We ran r2SCAN+rVV10 on orthorhombic Bi2GaK2Cs [Ibam, no. 72] and found that its 5p orbital population per Cs atom (occupied states) is 6.0, its cesium 5p band centre (filled states only, valence band top at zero) is -10.23 eV, its 3p orbital population per K atom (occupied states) is 6.0, its potassium 3p band centre (filled states only, valence band top at zero) is -14.89 eV, its 4s orbital population per Ga atom (occupied states) is 1.2 and its gallium 4s band centre (filled states only, valence band top at zero) is -5.79 eV.
When trigonal Rh2CaP2 [P3221, no. 154] is calculated with r2SCAN shifted to the HSE06 gap, the n(E ⊥ c) at 589 nm is 4.42 and the index of refraction along c at a wavelength of 589 nm is 2.85.
When tetragonal AlCa2SrO [P4/mmm, no. 123] is calculated with r2SCAN meta-GGA, the ΔEf is -1.34 eV atom⁻¹.
When monoclinic TiZrCa2As4 [P2/m, no. 10] is calculated with r2SCAN meta-GGA, the elastic stiffness constant C11 is 139 GPa, the elastic stiffness constant C12 is 38.9 GPa, the elastic stiffness constant C13 is 51.4 GPa, the elastic stiffness constant C22 is 141 GPa, the elastic stiffness constant C23 is 51.7 GPa and the elastic stiffness constant C33 is 130 GPa.